First-principles data

formula & symmetry & case & method & remark & result & experimental value \\
\hline
Sn5Ge4Si & Imm2 & at 4 GPa & SG4 & - & density of states N(E) averaged over approximately E$_F$ ± 0.2 eV 0.085 states/eV per atom & - \\
Zr$_2$HfC$_2$N & No. 164 & - & PBEsol & - & density of states N(E) averaged over approximately E$_F$ ± 0.2 eV 0.177 states/eV per atom; modulus of rigidity (Hill average) 190.6 GPa; aggregate Young's modulus Y (VRH) 456.4 GPa; second-order elastic constant C$_{11}$ 502.3 GPa; second-order elastic constant C$_{12}$ 122.0 GPa; second-order elastic constant C$_{13}$ 132.3 GPa & - \\
zirconium vanadium silicide Zr$_2$VSi$_2$ & No. 127 & using the Nb$_2$VSi$_2$ cell parameters & vdW-DF-cx & - & density of states N(E) averaged over approximately E$_F$ ± 0.2 eV 0.501 states/eV per atom & - \\
NaCl-type ZnSe & - & biaxially strained by +3% in the (001) plane, cell otherwise fixed & HSE03 & - & density of states N(E) averaged over approximately E$_F$ ± 0.2 eV 0.214 states/eV per atom; avg. Fermi velocity v$_F$ 3.869 10⁵ m/s; energy relative to the unstrained structure 17.07 meV/atom; average of the two in-plane principal stresses (tension taken as positive) 4.366 GPa & - \\
Heusler MnNi$_2$Sb & - & - & OFR2 & - & density of states N(E) averaged over approximately E$_F$ ± 0.2 eV 0.541 states/eV per atom; avg. Fermi velocity v$_F$ 4.632 10⁵ m/s; spin polarisation in the vicinity of the Fermi level -11.96 %; maximum atom-resolved spin moment 3.640 μ_B & - \\
HfNbPtS6 & P3m1 & - & PBEsol & - & density of states N(E) averaged over approximately E$_F$ ± 0.2 eV 0.275 states/eV per atom & - \\
Cu3AsSe4 & I-42m & - & LDA & - & density of states N(E) averaged over approximately E$_F$ ± 0.2 eV 0.330 states/eV per atom & - \\
scandium zirconium magnesium nitride ScZr$_2$MgN & No. 123 & (001) biaxial strain, ε = +2.4% & HISS & - & density of states N(E) averaged over approximately E$_F$ ± 0.2 eV 0.392 states/eV per atom; energy relative to the unstrained structure 18.69 meV/atom; average of the two in-plane principal stresses (tension taken as positive) 6.485 GPa & - \\
CdTlF6 & P-1 & - & rVV10 & doubtful: it relaxed to a cell whose proportions differ from the given one's by over 8% & density of states N(E) averaged over approximately E$_F$ ± 0.2 eV 1.024 states/eV per atom; modulus of rigidity (Hill average) 10.45 GPa; aggregate Young's modulus Y (VRH) 27.39 GPa; Hill-averaged Poisson ratio 0.311; polycrystalline longitudinal sound velocity 2.558 km/s; shear sound speed (polycrystalline) 1.339 km/s & - \\
Pb$_2$Si$_3$C$_3$ & No. 6 & - & r2SCAN+SOC & - & density of states N(E) averaged over approximately E$_F$ ± 0.2 eV 0.281 states/eV per atom & - \\
V-Ni compound V$_2$Ni & No. 69 & (010) biaxial strain, ε = +2% & optB86b-vdW & - & density of states N(E) averaged over approximately E$_F$ ± 0.2 eV 1.033 states/eV per atom; avg. Fermi velocity v$_F$ 3.258 10⁵ m/s; energy relative to the unstrained structure 7.907 meV/atom; average of the two in-plane principal stresses (tension taken as positive) 4.931 GPa & - \\
zirconium germanide ZrGe & No. 63 & biaxially strained by +3% in the (001) plane, cell otherwise fixed & PBEsol & - & density of states N(E) averaged over approximately E$_F$ ± 0.2 eV 0.378 states/eV per atom; avg. Fermi velocity v$_F$ 4.152 10⁵ m/s; energy relative to the unstrained structure 29.99 meV/atom; average of the two in-plane principal stresses (tension taken as positive) 8.098 GPa & - \\
V2O & P-3m1 & on the lattice of Ti2O & LAK & - & density of states N(E) averaged over approximately E$_F$ ± 0.2 eV 1.342 states/eV per atom; avg. Fermi velocity v$_F$ 2.293 10⁵ m/s & - \\
nickel gallium antimonide NiGaSb & No. 166 & - & SCAN+rVV10 & - & density of states N(E) averaged over approximately E$_F$ ± 0.2 eV 0.389 states/eV per atom & - \\
Mn-Pd-In compound MnPd$_2$In & No. 225 & - & r2SCAN+SOC & - & density of states N(E) averaged over approximately E$_F$ ± 0.2 eV 0.415 states/eV per atom; maximum atom-resolved spin moment 4.180 μ_B; largest orbital moment magnitude on any atom 0.008 μ_B & ordered moment = 4.3 μB (cubic, for Mn, 4.2 K) \\
Hf-Pt-Ni compound HfPtNi$_2$ & No. 123 & using the HfPtPd$_2$ cell parameters & PBEsol & - & density of states N(E) averaged over approximately E$_F$ ± 0.2 eV 0.394 states/eV per atom; avg. Fermi velocity v$_F$ 2.176 10⁵ m/s; maximum atom-resolved spin moment 0.000 μ_B & - \\
Ta-Mo compound TaMo$_7$ & No. 123 & - & PBEsol & doubtful & density of states N(E) averaged over approximately E$_F$ ± 0.2 eV 0.500 states/eV per atom & - \\
Sr-Ag-Pd-Ga compound SrAgPd$_2$Ga & No. 119 & - & PBEsol & - & density of states N(E) averaged over approximately E$_F$ ± 0.2 eV 0.421 states/eV per atom; modulus of rigidity (Hill average) 15.47 GPa; aggregate Young's modulus Y (VRH) 43.63 GPa; second-order elastic constant C$_{11}$ 92.82 GPa; second-order elastic constant C$_{12}$ 63.17 GPa; second-order elastic constant C$_{13}$ 82.77 GPa & - \\
calcium lanthanum nitride CaLaN$_4$ & No. 5 & - & HSE06 & - & density of states N(E) averaged over approximately E$_F$ ± 0.2 eV 0.358 states/eV per atom & - \\
lanthanum ruthenium iridium phosphide LaRuIrP$_2$ & No. 119 & - & vdW-DF-cx & - & density of states N(E) averaged over approximately E$_F$ ± 0.2 eV 0.429 states/eV per atom & - \\
Zr$_3$ZnPtNiAl$_3$ & No. 174 & - & r2SCAN+rVV10 & doubtful: the average over energy may be far from the value at the Fermi level itself, and can even change the other way & density of states N(E) averaged over approximately E$_F$ ± 0.2 eV 0.403 states/eV per atom & - \\
Ca-Rh-Pt compound Ca$_2$RhPt$_3$ & No. 166 & shear strain of +4.5% between the [1$\bar{1}$00] and [0001] directions & WC & - & density of states N(E) averaged over approximately E$_F$ ± 0.2 eV 0.427 states/eV per atom & - \\
Ba-Au-Ga compound Ba$_2$Au$_3$Ga & No. 25 & - & HSE12 & - & density of states N(E) averaged over approximately E$_F$ ± 0.2 eV 0.446 states/eV per atom & - \\
La2CoGaSb & P4/mmm & - & mBEEF & - & density of states N(E) averaged over approximately E$_F$ ± 0.2 eV 0.436 states/eV per atom & - \\
Hf$_2$ZrCN$_2$ & No. 156 & - & OFR2 & - & density of states N(E) averaged over approximately E$_F$ ± 0.2 eV 0.270 states/eV per atom & - \\
Cu-Au-Sn compound CuAuSn$_8$ & No. 21 & - & r²SCAN & - & density of states N(E) averaged over approximately E$_F$ ± 0.2 eV 0.415 states/eV per atom & - \\
WMoSi2C4 & P3m1 & - & vdW-DF-cx & - & density of states N(E) averaged over approximately E$_F$ ± 0.2 eV 0.391 states/eV per atom & - \\
beta-MoGe$_2$ & No. 139 & shear strain of +4.5% between the [001] and [100] directions & PBEsol & - & density of states N(E) averaged over approximately E$_F$ ± 0.2 eV 0.243 states/eV per atom; avg. Fermi velocity v$_F$ 4.048 10⁵ m/s; energy relative to the unstrained structure 14.54 meV/atom; τ$_{shear}$ 6.998 GPa & - \\
CrC & Fm-3m & +1.6% biaxial strain in the (110) plane & revTPSS & - & density of states N(E) averaged over approximately E$_F$ ± 0.2 eV 0.739 states/eV per atom; avg. Fermi velocity v$_F$ 2.487 10⁵ m/s; spin polarisation in the vicinity of the Fermi level 61.49 %; maximum atom-resolved spin moment 1.867 μ_B & - \\
Al$_4$BAs$_3$Bi$_2$ & No. 160 & using the Al$_4$BAs$_3$Sb$_2$ cell parameters & r²SCAN & - & density of states N(E) averaged over approximately E$_F$ ± 0.2 eV 0.059 states/eV per atom & - \\
EuGe2-type BaSi$_2$ & - & uniaxially strained by -2.4% along [0001] & PBEsol & - & density of states N(E) averaged over approximately E$_F$ ± 0.2 eV 0.414 states/eV per atom; avg. Fermi velocity v$_F$ 5.762 10⁵ m/s; energy relative to the unstrained structure 2.657 meV/atom; stress along the uniaxial loading direction (positive for tension) -1.509 GPa & - \\
CaScS2 & P4/mmm & on the lattice of CaYS2 & HSE12s & - & density of states N(E) averaged over approximately E$_F$ ± 0.2 eV 0.349 states/eV per atom; avg. Fermi velocity v$_F$ 6.499 10⁵ m/s & - \\